{"compound": "Sn3Mg4Ba2Ge", "space_group": "C222", "system": "Au_Mg defect (site 3 of 3), 1/12 substitution", "method": "SOGGA11", "electronic density of states near the Fermi level (within about 0.4 eV) [states/eV per atom]": 0.335}
{"compound": "URu2Si2", "space_group": "C2/m", "system": "Y substituting for U, 1 in 6", "method": "DFT-LDA", "electronic density of states near the Fermi level (within about 0.4 eV) [states/eV per atom]": 1.264, "near-EF spin polarization [%]": 10.35, "cell spin magnetic moment [μB]": 1.699, "largest atomic spin magnetic moment [μB]": 1.490}
{"compound": "Hg3Ni4Ge", "space_group": "Fmmm", "method": "r²SCAN", "electronic density of states near the Fermi level (within about 0.4 eV) [states/eV per atom]": 0.591}
{"compound": "In5Se6", "space_group": "C2/m", "system": "Cd_In defect (site 2 of 3), 1/15 substitution", "method": "GGA-PBEsol", "electronic density of states near the Fermi level (within about 0.4 eV) [states/eV per atom]": 0.236}
{"compound": "Ga4Ni3CoY2", "space_group": "P-4m2", "system": "Vac_Ga[0] defect (site 1 of 3), calculated in a cell of 30 atoms", "method": "DFT-LDA", "electronic density of states near the Fermi level (within about 0.4 eV) [states/eV per atom]": 0.689}
{"compound": "Ti3VC2N2", "space_group": "Cm", "system": "neutral N vacancy (next to 5 Ti and 1 V), 32-atom cell", "method": "HISS", "electronic density of states near the Fermi level (within about 0.4 eV) [states/eV per atom]": 0.275}
{"compound": "ZnCr4C2P", "space_group": "P-6m2", "system": "In_Zn defect, 1/4 substitution", "method": "HSE12", "electronic density of states near the Fermi level (within about 0.4 eV) [states/eV per atom]": 0.196, "near-EF spin polarization [%]": -22.71, "cell spin magnetic moment [μB]": 43.72, "largest atomic spin magnetic moment [μB]": 2.847}
{"compound": "D022 VPd3", "space_group": "I4/mmm", "system": "Mo substituting for V, 1 in 8", "method": "GGA-PBEsol", "remark": "doubtful", "electronic density of states near the Fermi level (within about 0.4 eV) [states/eV per atom]": 0.847, "near-EF spin polarization [%]": 13.24, "cell spin magnetic moment [μB]": 1.721, "largest atomic spin magnetic moment [μB]": 1.092}
{"compound": "D022 Pd3Nb", "system": "Ge_Pd defect (site 1 of 2), 3.7% Ge doping", "method": "HSE", "electronic density of states near the Fermi level (within about 0.4 eV) [states/eV per atom]": 0.359}
{"compound": "Y10FeNiTe8", "space_group": "P4/m", "method": "vdW-DF3-opt2", "electronic density of states near the Fermi level (within about 0.4 eV) [states/eV per atom]": 0.691}
{"compound": "V2Nb3N5", "space_group": "P-6m2", "method": "rev-vdW-DF2", "electronic density of states near the Fermi level (within about 0.4 eV) [states/eV per atom]": 0.210}
{"compound": "Al9Ni2", "space_group": "P2_1/c", "method": "HSE", "electronic density of states near the Fermi level (within about 0.4 eV) [states/eV per atom]": 0.276}
{"compound": "HfTe", "space_group": "P-6m2", "method": "HSE", "electronic density of states near the Fermi level (within about 0.4 eV) [states/eV per atom]": 0.136}
{"compound": "Au7Pd3", "space_group": "C2/m", "method": "r²SCAN", "electronic density of states near the Fermi level (within about 0.4 eV) [states/eV per atom]": 0.339}
{"compound": "LuPdSn", "space_group": "P31m", "system": "Y substituting for Lu, 1 in 9", "method": "HSE", "electronic density of states near the Fermi level (within about 0.4 eV) [states/eV per atom]": 0.333}
{"compound": "MoCu5", "space_group": "P4/mmm", "system": "Pd substituting for Cu (site 2 of 3), 1 in 45", "method": "HSE", "remark": "doubtful", "electronic density of states near the Fermi level (within about 0.4 eV) [states/eV per atom]": 0.393}